Computed values

DFT (r2SCAN) gives an O atom (neighbours Ga at 1.83 Å (which has 4 O), Zn at 2.03 Å (4 O), Zn at 2.03 Å (4 O), Zn at 2.22 Å (3 O); 2.85 Å from the defect) at interstitial H (charge -1; as H on metal; nearest metals Zn at 1.6 Å, Zn at 2.6 Å, Ga at 2.7 Å, Zn at 3.1 Å and In at 3.1 Å) in low-density a-InGaZnO₄ (ρ = 5.24 g/cm³) (remark: such values missed their lab check; a learned potential made the glass; usually not the lowest form at this charge) an electric quadrupole coupling constant C_Q of the O-17 nucleus of 3.33 MHz and an asymmetry parameter η of the electric field gradient tensor of 0.67.